Crystal  Case  Theory  Remark  Result
missing oxygen atom with 2 added hydrogen atoms near the interface of o-Hf0.5Zr0.5O2(100) on a-SiO2  5.7 Å into the amorphous SiO2 from interface 1  r2SCAN  one site in one model; includes a wider rearrangement of the stack; not checked against measurements  E_bind(2 H) referenced to free atoms, positive for binding, q = +2 for both initial and final states 6.48 eV; E_bind(2 H) referenced to free atoms, positive for binding, q = +1 for both initial and final states 4.24 eV; binding energy (positive if bound) relative to 2 free H atoms (Fermi level at the VBM of orthorhombic Hf0.5Zr0.5O2) 6.48 eV; binding energy (positive if bound) relative to 2 free H atoms (Fermi level at mid-gap of orthorhombic Hf0.5Zr0.5O2) 6.48 eV
N vacancy with added 2 H near the interface of pseudomorphic Al0.25Ga0.75N on GaN(0001)  1.0 Å into the Al0.25Ga0.75N from interface 1, the Ga face, (0001), of GaN against Al0.25Ga0.75N  HSE06  one site in one model; not checked against measurements  E_b(2 H), free-atom reference, positive if bound, E_F = E_VBM + E_g/2 of GaN 4.06 eV; energy released on binding 2 free H atoms, E_F = E_CBM of GaN 3.98 eV
an O vacancy with added 2 H near the interface of HfO2 on Si(001)  6.5 Å into the amorphous HfO2 from interface 1, the upper (001) face of Si against HfO2  HISS  one site in one model; a lower structure may be missing; not checked against measurements  E_bind(2 H) referenced to free atoms, positive for binding, q = +2 for both initial and final states 5.57 eV; energy to remove 2 H atoms to the free-atom limit, Fermi level at the top of the Si valence band 5.57 eV; E_bind (positive = bound) referenced to 2 H atoms in vacuum, E_F = (E_VBM + E_CBM)/2 of Si 5.57 eV
a Ga vacancy with added 2 H near the interface of Al2SiO5 on GaN(0001)  3.5 Å into the GaN from interface 1, the Ga face, (0001), of GaN against Al2SiO5  HSE06  one site in one model; not checked against measurements  E_bind(2 H) referenced to free atoms, positive for binding, q = 0 for both initial and final states 9.67 eV; E_bind(2 H) referenced to free atoms, positive for binding, q = -1 for both initial and final states 9.90 eV; energy released on binding 2 free H atoms, E_F = E_CBM of GaN 7.76 eV
2 H at a regular As–As bond near the interface of Al2O3 on GaAs(001) with an As-terminated surface  1.0 Å into the GaAs from interface 1, the upper As-terminated (001) face of GaAs against Al2O3  r2SCAN  one site in one model; not checked against measurements  E_bind(2 H) referenced to free atoms, positive for binding, q = 0 for both initial and final states 4.56 eV; E_bind (positive = bound) referenced to 2 H atoms in vacuum, E_F = E_V of GaAs 4.56 eV; E_b(2 H), free-atom reference, positive if bound, E_F = E_VBM + E_g/2 of GaAs 4.56 eV; energy released on binding 2 free H atoms, E_F = E_CBM of GaAs 4.56 eV
an O vacancy with added 2 H near the interface of orthorhombic Hf0.5Zr0.5O2(100) on amorphous Al2O3  0.0 Å into the amorphous Al2O3 from interface 1  r2SCAN  one site in one model; a lower electronic state wasn't relaxed; not checked against measurements  E_bind(2 H) referenced to free atoms, positive for binding, q = -2 for both initial and final states 6.26 eV
an O vacancy with added 2 H near the interface of monoclinic HfO2(001) on amorphous SiO2  2.5 Å into the monoclinic HfO2 from interface 1  r2SCAN  one site in one model; not checked against measurements  E_bind(2 H) referenced to free atoms, positive for binding, q = +2 for both initial and final states 5.85 eV; E_bind(2 H) referenced to free atoms, positive for binding, q = +1 for both initial and final states 5.02 eV; E_bind(2 H) referenced to free atoms, positive for binding, q = 0 for both initial and final states 5.73 eV; E_bind(2 H) referenced to free atoms, positive for binding, q = -1 for both initial and final states 5.54 eV; E_bind(2 H) referenced to free atoms, positive for binding, q = -2 for both initial and final states 5.84 eV; binding energy (positive if bound) relative to 2 free H atoms (Fermi level at mid-gap of monoclinic HfO2) 5.85 eV
O vacancy with 2 added H atoms near the amorphous SiO2/amorphous InGaZnO4 interface  2.2 Å into the amorphous InGaZnO4 from interface 2  HSE06  one site in one model; the defect moves or rebonds away from this site; an unsure charge correction; a lower structure may be missing; the passivant doesn't stay bonded at the defect; a nearby site is lower; a lower state of another sort isn't counted; includes a wider rearrangement of the stack; not checked against measurements  binding energy of 2 H relative to free atoms (positive = bound), with the Fermi level at the valence band maximum of amorphous InGaZnO4 10.64 eV; binding energy against dissociation into 2 free H atoms (positive = bound), at E_F = E_V + E_g/2 of amorphous InGaZnO4 8.02 eV; binding energy against dissociation into 2 free H atoms (positive = bound), at E_F = E_C of amorphous InGaZnO4 5.40 eV